Calculated properties

DFT (PBEsol) predicts that Pd4Au3Sn (I4/mmm) has a minimum optical phonon frequency ω_min at the Γ point (imaginary modes negative) of 85.95 cm⁻¹. MACE-MPA-0 (machine-learned potential) gives Co2PdNi2 (I4/mmm) a minimum optical phonon frequency ω_min at the Γ point (imaginary modes negative) of 105.2 cm⁻¹.